Relaxed structures from a DFT study of the reaction GaCl3(g) + H* → GaCl2* + HCl(g) (exchange with a surface group; the molecule's Cl atom bonds to the surface group's H atom, and the rest of the molecule stays on the surface) at a surface P atom on H-covered GaP(001)-2×2; one H on each dimer

They can include metastable forms, forms that only their symmetry keeps from distorting, and reference structures, such as a clean host or a free molecule. Many lattices were held, and may come from another functional. Learned potentials proposed many of the starting structures, and made any amorphous part.

A slab (3 Cl, 25 Ga, 16 H and 32 P atoms), relaxed in r2SCAN+rVV10 with the first 28 atoms held:
76
Lattice="10.8736 0 0 0 10.8736 0 0 0 25" pbc="T T F"
H 0.59 0.59 6
H 6.027 0.59 6
H 2.128 2.128 6
H 7.565 2.128 6
H 4.846 4.846 6
H 10.283 4.846 6
H 0.59 6.027 6
H 6.027 6.027 6
H 2.128 7.565 6
H 7.565 7.565 6
H 4.846 10.283 6
H 10.283 10.283 6
P 1.359 1.359 6.929
P 6.796 1.359 6.929
P 4.078 4.078 6.929
P 9.514 4.078 6.929
P 1.359 6.796 6.929
P 6.796 6.796 6.929
P 4.078 9.514 6.929
P 9.514 9.514 6.929
Ga 2.718 0 8.288
Ga 8.155 0 8.288
Ga 0 2.718 8.288
Ga 5.437 2.718 8.288
Ga 2.718 5.437 8.288
Ga 8.155 5.437 8.288
Ga 0 8.155 8.288
Ga 5.437 8.155 8.288
P 4.112 1.352 9.644
P 6.868 4.03 9.644
P 1.351 4.11 9.647
P 9.548 6.788 9.644
P 1.425 9.472 9.642
P 6.79 9.548 9.646
P 9.467 1.432 9.659
P 4.026 6.872 9.652
Ga 5.464 5.461 10.839
Ga 0.029 0.021 10.864
Ga 2.761 2.76 10.9
Ga 8.222 8.221 10.9
Ga 5.47 0.032 11.114
Ga 0.024 5.46 11.115
Ga 8.204 2.786 11.173
Ga 2.764 8.227 11.161
P 6.842 6.824 12.13
P 1.4 1.379 12.163
P 4.128 4.114 12.167
P 9.572 9.555 12.199
P 6.83 1.396 12.582
P 9.563 4.128 12.61
P 1.367 6.852 12.556
P 4.109 9.591 12.586
Ga 0.102 2.529 13.734
Ga 5.24 2.791 13.74
Ga 2.849 5.362 13.664
Ga 8.151 5.723 13.732
Ga 5.608 8.094 13.656
Ga 8.414 10.867 13.745
Ga 2.681 0.247 13.784
Ga 10.716 8.263 13.792
P 2.018 3.476 14.864
P 6.23 4.725 14.865
P 4.655 6.303 14.876
P 7.48 8.934 14.868
P 0.759 10.195 14.904
P 10.062 0.898 15.175
P 3.592 1.92 15.187
P 9.031 7.356 15.186
H 1.696 3.862 16.183
H 7.078 9.234 16.187
H 1.088 9.878 16.239
H 6.441 4.533 16.251
Cl 1.63 6.859 16.626
Cl 4.115 9.366 16.598
Ga 3.792 7.205 16.886
Cl 4.656 6.376 18.658

A slab (3 Cl, 25 Ga, 16 H and 32 P atoms), relaxed in r2SCAN+rVV10 with the first 28 atoms held:
76
Lattice="10.8736 0 0 0 10.8736 0 0 0 25" pbc="T T F"
H 0.59 0.59 6
H 6.027 0.59 6
H 2.128 2.128 6
H 7.565 2.128 6
H 4.846 4.846 6
H 10.283 4.846 6
H 0.59 6.027 6
H 6.027 6.027 6
H 2.128 7.565 6
H 7.565 7.565 6
H 4.846 10.283 6
H 10.283 10.283 6
P 1.359 1.359 6.929
P 6.796 1.359 6.929
P 4.078 4.078 6.929
P 9.514 4.078 6.929
P 1.359 6.796 6.929
P 6.796 6.796 6.929
P 4.078 9.514 6.929
P 9.514 9.514 6.929
Ga 2.718 0 8.288
Ga 8.155 0 8.288
Ga 0 2.718 8.288
Ga 5.437 2.718 8.288
Ga 2.718 5.437 8.288
Ga 8.155 5.437 8.288
Ga 0 8.155 8.288
Ga 5.437 8.155 8.288
P 4.111 1.352 9.648
P 6.867 4.03 9.645
P 1.351 4.112 9.646
P 9.552 6.786 9.646
P 4.025 6.872 9.649
P 1.428 9.469 9.642
P 6.788 9.548 9.645
P 9.463 1.436 9.651
Ga 0.029 0.028 10.846
Ga 5.46 5.465 10.841
Ga 2.767 2.772 10.902
Ga 8.214 8.212 10.894
Ga 5.478 0.038 11.12
Ga 0.017 5.449 11.125
Ga 8.206 2.784 11.176
Ga 2.768 8.224 11.161
P 1.396 1.384 12.149
P 6.858 6.802 12.129
P 4.15 4.103 12.174
P 9.565 9.564 12.174
P 6.824 1.409 12.582
P 9.553 4.131 12.617
P 1.377 6.846 12.568
P 4.113 9.581 12.592
Ga 5.624 8.072 13.635
Ga 8.412 0.01 13.715
Ga 0.091 2.531 13.717
Ga 2.866 5.336 13.662
Ga 2.691 0.27 13.758
Ga 5.339 2.898 13.794
Ga 8.034 5.616 13.786
Ga 10.686 8.26 13.75
P 7.49 8.936 14.839
P 2.023 3.454 14.86
P 4.788 6.183 14.851
P 0.759 10.193 14.867
P 6.339 4.606 15.136
P 9.016 7.336 15.145
P 10.061 0.892 15.16
P 3.621 1.924 15.159
H 1.695 3.838 16.182
H 7.089 9.27 16.155
H 1.08 9.878 16.206
Ga 4.251 6.995 16.909
Cl 3.834 9.113 16.95
Cl 6.55 6.966 18.188
Cl 3.302 5.831 18.456
H 5.917 6.236 19.043

A slab (3 Cl, 25 Ga, 16 H and 32 P atoms), relaxed in r2SCAN+rVV10 with the first 28 atoms held:
76
Lattice="10.8736 0 0 0 10.8736 0 0 0 25" pbc="T T F"
H 0.59 0.59 6
H 6.027 0.59 6
H 2.128 2.128 6
H 7.565 2.128 6
H 4.846 4.846 6
H 10.283 4.846 6
H 0.59 6.027 6
H 6.027 6.027 6
H 2.128 7.565 6
H 7.565 7.565 6
H 4.846 10.283 6
H 10.283 10.283 6
P 1.359 1.359 6.929
P 6.796 1.359 6.929
P 4.078 4.078 6.929
P 9.514 4.078 6.929
P 1.359 6.796 6.929
P 6.796 6.796 6.929
P 4.078 9.514 6.929
P 9.514 9.514 6.929
Ga 2.718 0 8.288
Ga 8.155 0 8.288
Ga 0 2.718 8.288
Ga 5.437 2.718 8.288
Ga 2.718 5.437 8.288
Ga 8.155 5.437 8.288
Ga 0 8.155 8.288
Ga 5.437 8.155 8.288
P 4.113 1.35 9.643
P 6.868 4.029 9.643
P 1.353 4.109 9.645
P 9.549 6.787 9.643
P 1.425 9.472 9.641
P 6.791 9.547 9.645
P 9.467 1.432 9.658
P 4.027 6.871 9.651
Ga 5.464 5.46 10.839
Ga 0.029 0.024 10.863
Ga 2.765 2.76 10.897
Ga 8.222 8.218 10.896
Ga 5.472 0.032 11.115
Ga 0.027 5.459 11.115
Ga 8.205 2.786 11.174
Ga 2.765 8.226 11.158
P 6.843 6.822 12.13
P 1.402 1.379 12.16
P 4.13 4.113 12.167
P 9.574 9.553 12.195
P 6.832 1.396 12.582
P 9.566 4.127 12.61
P 1.37 6.851 12.555
P 4.111 9.589 12.584
Ga 0.104 2.529 13.733
Ga 5.243 2.792 13.741
Ga 2.853 5.362 13.663
Ga 8.154 5.722 13.732
Ga 5.61 8.091 13.654
Ga 8.416 10.864 13.74
Ga 2.683 0.247 13.78
Ga 10.718 8.263 13.788
P 2.021 3.475 14.863
P 6.233 4.725 14.867
P 4.658 6.302 14.876
P 7.482 8.934 14.864
P 0.764 10.193 14.9
P 10.065 0.896 15.173
P 3.594 1.918 15.185
P 9.035 7.357 15.185
H 1.702 3.862 16.183
H 7.079 9.237 16.183
H 1.095 9.875 16.234
H 6.441 4.534 16.254
Cl 1.64 6.856 16.639
Cl 4.13 9.354 16.624
Ga 3.803 7.193 16.894
Cl 4.672 6.337 18.653

A slab (2 Cl, 25 Ga, 15 H and 32 P atoms), relaxed in r2SCAN+rVV10 with the first 28 atoms held:
74
Lattice="10.8736 0 0 0 10.8736 0 0 0 25" pbc="T T F"
H 0.59 0.59 6
H 6.027 0.59 6
H 2.128 2.128 6
H 7.565 2.128 6
H 4.846 4.846 6
H 10.283 4.846 6
H 0.59 6.027 6
H 6.027 6.027 6
H 2.128 7.565 6
H 7.565 7.565 6
H 4.846 10.283 6
H 10.283 10.283 6
P 1.359 1.359 6.929
P 6.796 1.359 6.929
P 4.078 4.078 6.929
P 9.514 4.078 6.929
P 1.359 6.796 6.929
P 6.796 6.796 6.929
P 4.078 9.514 6.929
P 9.514 9.514 6.929
Ga 2.718 0 8.288
Ga 8.155 0 8.288
Ga 0 2.718 8.288
Ga 5.437 2.718 8.288
Ga 2.718 5.437 8.288
Ga 8.155 5.437 8.288
Ga 0 8.155 8.288
Ga 5.437 8.155 8.288
P 4.113 1.351 9.648
P 6.868 4.029 9.644
P 1.351 4.112 9.646
P 9.552 6.786 9.646
P 4.027 6.869 9.648
P 1.429 9.468 9.642
P 6.788 9.548 9.644
P 9.465 1.433 9.651
Ga 0.03 0.025 10.848
Ga 5.464 5.464 10.842
Ga 2.767 2.771 10.9
Ga 8.213 8.213 10.894
Ga 5.48 0.038 11.122
Ga 0.015 5.447 11.123
Ga 8.207 2.781 11.175
Ga 2.771 8.222 11.157
P 1.398 1.382 12.148
P 6.86 6.801 12.131
P 4.159 4.095 12.172
P 9.565 9.563 12.175
P 6.828 1.404 12.585
P 9.553 4.127 12.615
P 1.379 6.845 12.562
P 4.115 9.579 12.59
Ga 2.861 5.325 13.645
Ga 5.633 8.078 13.635
Ga 8.412 0.002 13.724
Ga 0.089 2.525 13.716
Ga 10.687 8.256 13.747
Ga 2.694 0.269 13.754
Ga 5.346 2.893 13.8
Ga 8.039 5.615 13.786
P 4.792 6.174 14.833
P 7.497 8.928 14.849
P 2.024 3.45 14.856
P 0.765 10.187 14.862
P 6.343 4.605 15.142
P 9.024 7.329 15.144
P 10.067 0.885 15.163
P 3.622 1.921 15.157
H 1.696 3.84 16.176
H 7.092 9.246 16.166
H 1.091 9.87 16.2
Ga 4.159 6.927 16.871
Cl 3.841 9.049 16.99
Cl 3.706 5.791 18.595
